Simulation summary

Calculations on NaH3Se2O6 (P21/c) with GW (G0W0@r2SCAN) yield a calculated electronic band gap of 7.34 eV. When NaH3Se2O6 (P21/c) is measured, the optical gap is 4.9 eV (single crystal, 298 K, approximate value, optical absorption edge).

With r2SCAN meta-GGA, we obtain for SnAuAgCa (F-43m) a calculated electronic band gap of 0.00 eV.